crystal & system & functional & remark & quadrupole coupling C_Q of ¹⁷O [MHz] & field-gradient asymmetry η \\
\hline
low-density amorphous InGaZnO4 (5.24 g/cm³) & O atom (bonded to 2 Ga and 1 Zn; 2.99 Å from the defect) at an O vacancy (charge 0; the missing O was bonded to 2 In and 1 Zn; nearest metals In at 1.6 Å, In at 1.7 Å, Zn at 2.2 Å, Ga at 3.2 Å and Zn at 3.3 Å) & r²SCAN & such values missed their lab check; a learned potential made the glass & 3.67 & 0.81 \\